compound, space group, functional, result
BaIn2SnS6, P1, r2SCAN+rVV10, volume 26.4 Å³/atom
Li13Co6RuO20, "P1, triclinic", r2SCAN+U, density 4.44 g/cm³; energy above competing phases 20 meV/atom
Nb2VN5, "C2/m, monoclinic", DFT (r2SCAN), energy of formation -0.86 eV/atom
TlLuMg3S5, "P2/m, monoclinic", r2SCAN+rVV10, density 5.01 g/cm³; energy above competing phases 34 meV/atom; cohesive energy 4.44 eV/atom
GdV2B6, "P6/mmm, hexagonal", DFT (r2SCAN), density 6.59 g/cm³; energy above competing phases 69 meV/atom; cohesive energy 6.31 eV/atom; states at Fermi level 0.29 per eV per atom
BaGa2O4, I-4, hybrid DFT (HSE06), computed least direct gap 4.99 eV
Sc6RuRhAl, "Immm, orthorhombic", DFT (r2SCAN), density 4.46 g/cm³; energy above competing phases 16 meV/atom; cohesive energy 4.91 eV/atom; states at Fermi level 0.98 per eV per atom
KTcO2F, "P4/mmm, tetragonal", r2SCAN+rVV10, density 4.91 g/cm³; energy above competing phases 165 meV/atom; cohesive energy 4.88 eV/atom; states at Fermi level 0.21 per eV per atom
LiIrSn4, "I422, tetragonal", DFT (PBE), density 8.95 g/cm³; energy above competing phases 120 meV/atom; cohesive energy 3.78 eV/atom; states at Fermi level 0.47 per eV per atom
RbCuCdS2, "I-4m2, tetragonal", DFT (r2SCAN), volume 23.4 Å³/atom
Rb2NiPdF6, "Fm-3m, cubic", r2SCAN+U, density 5.10 g/cm³; energy above competing phases 3 meV/atom
ThIrPd, "I4/mmm, tetragonal", DFT (r2SCAN), net moment 0.00 μB/atom
NiCoO2F, "P-1, triclinic", r2SCAN+rVV10, largest atomic moment 1.55 μB; magnetisation 0.00 T; lead of parallel spins over the best other order -37 meV per magnetic atom
NaVSi2O6, "C2/c, monoclinic", r2SCAN+U, energy of formation -2.88 eV/atom
Ca2Pt2Hg, "C2/c, monoclinic", DFT (r2SCAN), volume 22.2 Å³/atom
CdInGaS4, "R3m, rhombohedral", r2SCAN+rVV10, net moment 0.00 μB/atom
Cr2SiO6, "P42/mnm, tetragonal", r2SCAN+U, energy of formation -2.34 eV/atom
LiMgVF7, C2, r2SCAN+U, computed least direct gap 1.39 eV
Ca2VWO6, P21/c, r2SCAN+rVV10, energy of formation -2.96 eV/atom
BiMgO2Cl, P21/m, r2SCAN+rVV10, net moment 0.00 μB/atom
CuBr, "R3m, rhombohedral", r2SCAN+D4, net moment 0.00 μB/atom
K3Pt10Ge6, "Immm, orthorhombic", DFT (r2SCAN), energy of formation -0.40 eV/atom
Mn3WO6, R-3, r2SCAN+U, lesser of the donor's d share of the valence edge and the acceptor's d share of the conduction edge 47 %
Ni6Ge2C, "P-62m, hexagonal", DFT (r2SCAN), energy of formation -0.08 eV/atom